Calculations on Rb2SeBr4 in I4/mmm with AM05 yield a calculated widest gap in the density of states around E_F of 1.874 eV and a calculated HOMO-LUMO gap of 1.874 eV.
With PET-OMat-S (machine-learned potential), we obtain for a (100)-oriented surface of HoCo2Si2 in I4/mmm (3.8 Å film) a surface energy per unit area of 1.94 J/m².
With rev-vdW-DF2, we obtain for a (110)-oriented surface of In5S7 in C2/m (10.8 Å film) a N(E) within ~0.2 eV of E_F of 0.252 states/eV per atom.
With GGA-PBEsol, we obtain for Ba2IrAl in R3m a N(E) within ~0.4 eV of E_F of 0.924 states/eV per atom.
Calculations on a (001)-oriented surface of ordered Zr0.5Ti0.5O2 in C2/m (7.2 Å film) with GGA-PBEsol yield a surface energy per unit area of 1.37 J/m².
Calculations on Ca3ZnAl3Ge2 in P-62m with MACE-MPA-0 (machine-learned potential) (remark: without LO-TO splitting) yield an ω_max(Γ) of 242 1/cm.
Calculations on a (101)-oriented film of CaCl2 (about 14 Å thick, with I for the outermost Cl) with r²SCAN yield an IP of 6.73 eV.
Calculations on a cadmium substitutional on silver in PtAg2Cu3 in Pmmm (1 in 12) with GGA-PBEsol yield an energy of substitution of -0.47 eV.
With HISS, we obtain for a nanosheet of Hf4ZrS4Se6 in Cm (1 layer) a calculated electronic band gap of 1.80 eV.
Calculations on CaIrO3-type MgGeO3 with r²SCAN yield an a-axis lattice constant of 2.810 Å, a cell parameter along the b axis of 9.333 Å and a c-axis lattice parameter of 6.931 Å.
With GGA-PBEsol, we obtain for a neutral nickel-on-aluminum antisite defect (8-fold site) in Ru2NiCuAl2 in P4mm (24-atom cell, from the pure elements) a ΔE_f of 1.62 eV.
Calculations on Sc5ZrRu6 in Immm with HSE06 (remark: doubtful: it includes the strain energy of another functional's geometry) yield a ΔE_f of -0.76 eV/atom.
With r²SCAN, we obtain for a neutral gallium vacancy (4-fold site) in Ca2ZnGa3Al4 in P-4m2 (30-atom cell, from the pure elements) a ΔE_f of 1.14 eV.
Calculations on a lead substitutional on tin in Ruddlesden-Popper Ba2SnO4 in I4/mmm (1 in 5) with GGA-PBEsol yield a calculated widest gap in the density of states around E_F of 2.270 eV and a calculated HOMO-LUMO gap of 2.270 eV.
With GGA-PBEsol, we obtain for a (110)-oriented surface of full-Heusler FeCo2Ga (4.0 Å film) a net magnetic moment μ of 1.26 Bohr magnetons per atom.
Calculations on a nanosheet of CaBi2S4 with SG4 yield a calculated widest gap in the density of states around E_F of 1.595 eV and a calculated HOMO-LUMO gap of 1.595 eV.